[PET-MAD (a learned potential)] O hopping along Si⁰-Si³⁺-O at a Si(111)/SiO2 interface, model A (entry 2: Si-Si 2.34 Å, Si-O-Si 122°): energy change in the hop = 4.44 eV, migration barrier = 4.92 eV
[PET-MAD (a learned potential)] O–Si⁴⁺–O jump of B (q = +1) around site 25 (∠Si–O–Si = 136° and 142°) in model C of a thick rough Si(001)/SiO2 interface at a strain of +1.5%: energy change in the hop = -0.871 eV, migration barrier = 2.06 eV
[HSE06] C migration along O-Si⁴⁺-O in a-SiO2 under +0.2% strain (model A, around site 2, Si-O-Si angles 119° and 171°): energy change in the hop = 0.304 eV, migration barrier = 2.74 eV